Simulation summary

Within r2SCAN+rVV10 shifted to the HSE06 gap, MgCd₂Se₃ (space group Imm2, orthorhombic) is found to have a calculated optical absorption onset relative to E_g of 0.05 eV, a photon energy at which the direct absorption coefficient reaches 10 μm⁻¹ of 3.39 eV, a direct absorption coefficient at 589 nm of 0.00 per μm and an ideal solar cell efficiency η (thickness L = 0.5 μm, direct absorption) of 17.7 %.
C12H12CdI2N6 (space group P-1) was studied in r2SCAN+rVV10 shifted to the HSE06 gap, where its calculated optical absorption onset relative to E_g equals 0.53 eV, its photon energy at which the direct absorption coefficient reaches 10 μm⁻¹ equals 3.09 eV, its direct absorption coefficient at 589 nm equals 0.00 per μm and its ideal solar cell efficiency η (thickness L = 0.5 μm, direct absorption) equals 8.3 %.
Within r2SCAN+rVV10 shifted to the HSE06 gap, Y₄TeSe₅ (space group C2/m, monoclinic) is found to have a calculated optical absorption onset relative to E_g of 1.53 eV, a photon energy at which the direct absorption coefficient reaches 10 μm⁻¹ of 3.20 eV, a direct absorption coefficient at 589 nm of 0.36 per μm and an ideal solar cell efficiency η (thickness L = 0.5 μm, direct absorption) of 10.9 %.
Within r2SCAN+rVV10 shifted to the HSE06 gap, In₃SbS₆ (space group P2₁/m, monoclinic) is found to have a calculated optical absorption onset relative to E_g of 0.15 eV, a photon energy at which the direct absorption coefficient reaches 10 μm⁻¹ of 2.67 eV, a direct absorption coefficient at 589 nm of 0.00 per μm and an ideal solar cell efficiency η (thickness L = 0.5 μm, direct absorption) of 13.2 %.
Within r2SCAN+rVV10 shifted to the HSE06 gap, Pb₄SnTeS₄ (space group R3m, rhombohedral) is found to have a calculated optical absorption onset relative to E_g of 0.16 eV, a photon energy at which the direct absorption coefficient reaches 10 μm⁻¹ of 1.60 eV, a direct absorption coefficient at 589 nm of 31 per μm and an ideal solar cell efficiency η (thickness L = 0.5 μm, direct absorption) of 18.6 %.
Within r2SCAN+rVV10 shifted to the HSE06 gap, Ag3TeSe3Cl (space group R3m) is found to have a calculated optical absorption onset relative to E_g of 0.35 eV, a photon energy at which the direct absorption coefficient reaches 10 μm⁻¹ of 2.33 eV, a direct absorption coefficient at 589 nm of 0.013 per μm and an ideal solar cell efficiency η (thickness L = 0.5 μm, direct absorption) of 15.2 %.
Within r2SCAN+rVV10 shifted to the HSE06 gap, FrNa₂Bi (space group Pmmn, orthorhombic) is found to have a calculated optical absorption onset relative to E_g of 0.31 eV, a photon energy at which the direct absorption coefficient reaches 10 μm⁻¹ of 1.71 eV, a direct absorption coefficient at 589 nm of 21 per μm and an ideal solar cell efficiency η (thickness L = 0.5 μm, direct absorption) of 1.3 %.
Within r2SCAN+rVV10 shifted to the HSE06 gap, Rb₂CeBr₈ (space group C2/m, monoclinic) is found to have a calculated optical absorption onset relative to E_g of 0.20 eV, a photon energy at which the direct absorption coefficient reaches 10 μm⁻¹ of 2.91 eV, a direct absorption coefficient at 589 nm of 0.00 per μm and an ideal solar cell efficiency η (thickness L = 0.5 μm, direct absorption) of 13.1 %.
Sr₂LaWO₆ (space group C2/m, monoclinic) was studied in r2SCAN+U shifted to the HSE06 gap, where its calculated optical absorption onset relative to E_g equals 1.33 eV, its photon energy at which the direct absorption coefficient reaches 10 μm⁻¹ equals 2.76 eV, its direct absorption coefficient at 589 nm equals 0.36 per μm and its ideal solar cell efficiency η (thickness L = 0.5 μm, direct absorption) equals 9.0 %.
C4H16I4N2O2Pb (space group P21/c) was studied in r2SCAN+rVV10 shifted to the HSE06 gap, where its calculated optical absorption onset relative to E_g equals 0.04 eV, its photon energy at which the direct absorption coefficient reaches 10 μm⁻¹ equals 3.15 eV, its direct absorption coefficient at 589 nm equals 0.00 per μm and its ideal solar cell efficiency η (thickness L = 0.5 μm, direct absorption) equals 10.4 %.
Within r2SCAN shifted to the HSE06 gap, neptunium trihydride (space group Cmc2₁, orthorhombic) is found to have a calculated optical absorption onset relative to E_g of 0.05 eV, a photon energy at which the direct absorption coefficient reaches 10 μm⁻¹ of 1.74 eV, a direct absorption coefficient at 589 nm of 21 per μm and an ideal solar cell efficiency η (thickness L = 0.5 μm, direct absorption) of 31.5 %.
Li₃Ce₂NpS₆ (space group C2/m, monoclinic) was studied in r2SCAN shifted to the HSE06 gap, where its calculated optical absorption onset relative to E_g equals 0.15 eV, its photon energy at which the direct absorption coefficient reaches 10 μm⁻¹ equals 2.85 eV, its direct absorption coefficient at 589 nm equals 0.65 per μm and its ideal solar cell efficiency η (thickness L = 0.5 μm, direct absorption) equals 17.2 %.